Computed values

## substitutional Ta on Cu sites at the θ-CuAl2 (112)[1-10] symmetric tilt boundary, number of solute atoms per unit GB area = 1.21 nm⁻²
r²SCAN results
remark: not checked against measurements; may include another fault beside the boundary; a lower structure may exist
energy of segregation from the same kind of site in bulk CuAl2 to the most stable site (negative if bound): -1.58 eV